Computed values

At the r2SCAN level, C11b MoSi2 with B substituted on Si sites at the (114)[1-10] symmetric tilt grain boundary (solute at its minimum-energy site, area per solute 0.81 nm²) shows a minimum B-Si distance from the solute of 2.02 Å, a minimum B-Mo distance from the solute of 2.39 Å, a Bader charge of solute B of -1.60 e and a Voronoi volume of the B solute of 11.5 Å3.

At the r2SCAN level, interstitial B at the (131) TB in C54-type TiSi2 (most stable site, one solute atom per 0.73 nm², with a the shortest axis and c the longest) shows a minimum B-Si distance from the solute of 1.91 Å, a minimum B-Ti distance from the solute of 2.28 Å, a Bader charge of solute B of -2.49 e and a Voronoi volume of the B solute of 9.7 Å3.